DFT results

Within PBEsol on HSE06 geometries, Ag_C in cubic diamond (carbon) (charge +2, spin 1/2, about C3v symmetry, nucleus: C with 3 C at 1.49 Å and 1 Ag at 1.89 Å, with the most spin) is found to have a carbon-13 contact hyperfine coupling of 41.7 MHz, a dipolar part of the ¹³C hyperfine interaction, (A∥ − A_iso)/2 of 50.4 MHz and a Voronoi atomic spin population ρ of 0.399 electrons.
Ni_Si in zincblende silicon carbide (3C polytype, charge -1, spin 3/2, about Td symmetry, nucleus: C with 3 Si at 1.85 Å and 1 Ni at 1.98 Å, 1.98 Å from the atom with the most spin, mean of 4 alike) was studied in PBEsol on HSE06 geometries, where its carbon-13 contact hyperfine coupling equals 9.62 MHz, its dipolar part of the ¹³C hyperfine interaction, (A∥ − A_iso)/2 equals 6.11 MHz and its Voronoi atomic spin population ρ equals 0.234 electrons.
C on N's site next to S on N's site in BN (F-43m) (charge +1, spin 1/2, about Cs symmetry, nucleus: C with 4 B at 1.57 to 1.70 Å, part of the defect and with the most spin) was studied in DD-PBE0 on HSE06 geometries, where its carbon-13 contact hyperfine coupling equals 16.4 MHz, its dipolar part of the ¹³C hyperfine interaction, (A∥ − A_iso)/2 equals 41.8 MHz and its Voronoi atomic spin population ρ equals 0.353 electrons.
C_O–F_O in monoclinic zirconia (charge 0, spin 1/2, on the O site with 4 Zr at a mean 2.21 Å and the O site with 3 Zr at a mean 2.09 Å, about C1 symmetry, nucleus: C with 4 Zr at 2.20 to 2.27 Å, part of the defect and with the most spin) was studied in HSE06 (remark: this charge is never the stable one), where its carbon-13 contact hyperfine coupling equals 20.1 MHz, its dipolar part of the ¹³C hyperfine interaction, (A∥ − A_iso)/2 equals 57.3 MHz, its Voronoi atomic spin population ρ equals 0.682 electrons, its l = 0 projected spin population in the atom's PAW sphere equals 0.014 electrons and its p-projected spin magnetization within the atom's PAW sphere equals 0.334 electrons.
C on O's site next to Y on Al's site in alpha-Al2O3 (R-3c) (charge -1, spin 1/2, about C1 symmetry, nucleus: C with 3 Al at 1.89 to 1.96 Å and 1 Y at 2.20 Å, part of the defect and with the most spin) was studied in r2SCAN on HSE06 geometries (remark: in a test radical the isotropic part was over 25% off the all-electron value), where its carbon-13 contact hyperfine coupling equals 96.0 MHz and its dipolar part of the ¹³C hyperfine interaction, (A∥ − A_iso)/2 equals 67.4 MHz.
C_Ge–N_Ge in diamond-cubic germanium (Fd-3m, No. 227) (at the measured lattice, charge -2, spin 1/2, about C1 symmetry, nucleus: C with 1 N at 1.24 Å and 2 Ge at 2.05 to 2.10 Å, part of the defect, 4.3 Å from the atom with the most spin) was studied in DD-PBE0 on HSE06 geometries (remark: probably depends on the cell's size), where its carbon-13 contact hyperfine coupling equals 2.58 MHz, its dipolar part of the ¹³C hyperfine interaction, (A∥ − A_iso)/2 equals -0.15 MHz and its Voronoi atomic spin population ρ equals 0.003 electrons.
Within HSE06, C on Si's site next to interstitial K in α-quartz SiO2 (P3221) (charge 0, spin 1/2, about C1 symmetry, nucleus: C with 3 O at 1.31 to 1.38 Å and 1 K at 3.04 Å, part of the defect and with the most spin) is found to have a carbon-13 contact hyperfine coupling of 479 MHz, a dipolar part of the ¹³C hyperfine interaction, (A∥ − A_iso)/2 of 69.9 MHz, a Voronoi atomic spin population ρ of 0.667 electrons, a l = 0 projected spin population in the atom's PAW sphere of 0.073 electrons and a p-projected spin magnetization within the atom's PAW sphere of 0.342 electrons.
Within DD-PBE0 on HSE06 geometries, C_O–Ti_Hf in ordered Hf0.5Zr0.5O2 (Pc, No. 7) (polar orthorhombic phase, Hf and Zr in alternate (001) planes, charge -1, spin 1/2, on the O site with 2 Hf and 1 Zr at a mean 2.11 Å, about C1 symmetry, nucleus: C with 1 Ti at 1.90 Å, 1 Hf at 2.25 Å and 1 Zr at 2.27 Å, part of the defect and with the most spin) (remark: this charge is never the stable one) is found to have a carbon-13 contact hyperfine coupling of 34.0 MHz, a dipolar part of the ¹³C hyperfine interaction, (A∥ − A_iso)/2 of 52.0 MHz and a Voronoi atomic spin population ρ of 0.666 electrons.